| Compound | Case | Method | Remark | Result |
|---|---|---|---|---|
| amorphous indium gallium oxide with an atomic In:Ga ratio of 2:1 | In atom (with a share of the trapped electrons; neighbours O at 2.16, 2.21, 2.39 and 2.52 Å; nearest metal In at 3.09 Å; 2.83 Å from the defect) at interstitial H (charge -1; as a hydroxyl; nearest metals In at 2.5 Å, Ga at 2.7 Å, In at 2.8 Å, In at 2.8 Å and Ga at 2.9 Å) | r²SCAN | such values missed their lab check, which had only other elements; a learned potential made the glass; it may ionize in a larger cell; metals trap two of the electrons, and in HSE06 such forms are almost never as stable as charge +1; includes a lasting rearrangement of the glass | ¹¹⁵In NMR quadrupolar coupling parameter C_Q -312 MHz; EFG asymmetry parameter η 0.44 |
| amorphous indium zinc oxide with an atomic In:Zn ratio of 5:1 | In atom (bonded to 5 O; 2.89 Å from the defect) at interstitial H (charge -1; as H on metal; nearest metals In at 1.9 Å, In at 2.0 Å, Zn at 2.7 Å, In at 2.9 Å and In at 3.5 Å) | LAK on r2SCAN geometries | such values missed their lab check, which had only other elements; a learned potential made the glass; usually not the lowest form at this charge; includes a lasting rearrangement of the glass | ¹¹⁵In NMR quadrupolar coupling parameter C_Q 271 MHz |
| a-InGaZnO (In:Ga:Zn = 4:1:1) | In atom (bonded to 6 O; to 5 O without the defect; 3.92 Å from the defect) at an O vacancy holding one H (charge -1; as H on metal; the missing O was bonded to 4 In; nearest metals In at 1.6 Å, In at 2.0 Å, In at 2.3 Å, In at 2.7 Å and In at 3.8 Å) | r²SCAN | such values missed their lab check, which had only other elements; a learned potential made the glass; it may ionize in a larger cell; metals trap two of the electrons, and in HSE06 such forms are almost never as stable as charge +1 | ¹¹⁵In NMR quadrupolar coupling parameter C_Q -226 MHz; EFG asymmetry parameter η 0.66 |
| a-InGaZnO (In:Ga:Zn = 2:1:2) | In atom (bonded to 5 O; 2.68 Å from the defect) at interstitial H (charge +1; as a hydroxyl; nearest metals Zn at 2.3 Å, Ga at 2.5 Å, Zn at 2.5 Å, In at 2.7 Å and Ga at 2.9 Å) | HSE06 on r2SCAN geometries | such values missed their lab check, which had only other elements; a learned potential made the glass | ¹¹⁵In NMR quadrupolar coupling parameter C_Q -165 MHz |